DFT results

With r2SCAN+rVV10, we obtain for Zn15Ho2Li2 [R-3m, #166] a density of 7.61 g/cm³, an energy above competing phases of -6 meV/atom and a states at Fermi level of 0.32 per eV per atom.

Calculations on InBiO4 [Cmmm, #65] with HSE06 yield a calculated least direct gap of 0.70 eV and a calculated band gap with spin-orbit coupling of 0.75 eV.

With LDA against the same mixture relaxed again, we obtain for TaGe [P213] (compare: mixture) an energy in LDA above the mixture of its competing phases of -23 meV per atom.

With HSE06, we obtain for NbCuO3F [P-1, #2] a calculated least direct gap of 3.73 eV.

Calculations on C14 Laves phase Tc2Zr with r2SCAN yield a shear modulus of 34 GPa and a Young's modulus of 98 GPa.

With r2SCAN, we obtain for HgAg2O2 [P43212, #96] a density of 9.18 g/cm³, an energy above competing phases of -19 meV/atom and a cohesive energy of 2.63 eV/atom.

Calculations on Bi2CoY6 [Imm2, #44] with r2SCAN yield a net moment of 0.4 μB per atom.

With r2SCAN, we obtain for Ir2La5O12 [C2/m, #12] an elongation of the equilibrium shape of 1.095, a flatness of the equilibrium shape of 1.3, a share of the equilibrium shape on its main form of face of 45 %, a mean surface energy of the equilibrium shape of 0.99 J/m², a formation energy of a 5 nm particle of -2.682 eV per atom and a sphericity of the equilibrium shape of 0.90.

With r2SCAN, we obtain for SnAg3Mg4 [R-3m, #166] a shear modulus of 18 GPa and a Young's modulus of 50 GPa.

With r2SCAN+rVV10, we obtain for the (101) Bi3Te2Se2 surface [C2/m, #12] a work function of 4.0 eV.

With r2SCAN, we obtain for GaFeLi2O4 [Pc, #7] an energy of formation of -2.1 eV per atom.

With r2SCAN+rVV10, we obtain for SiCCl3F3 [C2/m, #12] a depth of the self-trapped hole's level of 2.65 eV and a hole self-trapping energy of 0.829 eV.

With r2SCAN, we obtain for the (410) Rh4ScSi2 surface [Pnma, #62] (remark: on (410), next to Rh and Sc) a barrier to splitting adsorbed N2 in r2SCAN of 2.16 eV, a barrier to splitting gaseous N2 in r2SCAN of 1.16 eV, an energy of N2's fragments side by side in r2SCAN of -0.41 eV and a transition-state energy for splitting N2 in r2SCAN of 1.160 eV.

With the study of adsorption in HSE06 (starting from r2SCAN+rVV10's structures), we obtain for the (11-20) AlCdSbS surface [R3m, #160] an adsorption energy of O by HSE06 of -0.16 eV, an adsorption energy of S by HSE06 of -0.33 eV and an adsorption energy of O less that of S by HSE06 of 0.17 eV.

With r2SCAN, we obtain for Ir3Ti2Li [P4/mmm, #123] a shear modulus of 79 GPa and a Young's modulus of 209 GPa.

With r2SCAN, we obtain for interstitial Be in AlRuO4 [P21/c] a volume that one added Be atom takes up of 4.3 Å³ and a change of the cell's net moment with one Be atom added of 0.00 μB.